DFT results

Calculations on Cu3K3P2 (space group R-3m) (temperature: 300) with Boltzmann equation in PET-MAD, on a structure that the potential relaxed and DFT didn't yield a proportion of lattice thermal conductivity due to interband phonon tunnelling at 300 K (Boltzmann transport, machine-learned interatomic potential) of 17 %, a four-phonon scattering rate normalized to the total rate for heat-carrying phonons at 300 K (BTE with MLP force constants) of 27 % and a MLIP-BTE mean free path Λ50 at 50% thermal conductivity accumulation at 300 K of 9.4 nm.

With DFT (r2SCAN), we obtain for Pd6Sb2As (space group P-62m) a volume of 17 Å3/atom.

Calculations on CaI2·H2O (space group Imm2) with r²SCAN+rVV10 yield a volume of 21 Å3/atom.

Calculations on Al3Ni2Yb (space group P6/mmm) with DFT (r2SCAN) yield a largest site-resolved magnetic moment of 0.30 μ_B, a saturation magnetization of 0.00 T, a magnitude of the spin polarization at the Fermi level of 0.0 % and an energy advantage of parallel spin alignment over the best alternative arrangement of -12 meV per magnetic atom.